DFT results

[r2SCAN] orthorhombic ordered LaZn2Al0.5Ga1.5 (C222, orthorhombic): volume = 20 Å³ per atom
[PBEsol] InGa2Al3As6 (P3m1), +4.5% biaxial strain in the (0001) plane: volume = 25 Å³ per atom
[r2SCAN] orthorhombic Co2Ta3Ti (Fmm2, orthorhombic): volume = 15 Å³ per atom
[HSE06] monoclinic Cs2Pb2Se4Sr (C2/m, monoclinic), (001) in-plane biaxial strain of -1%: volume = 37 Å³ per atom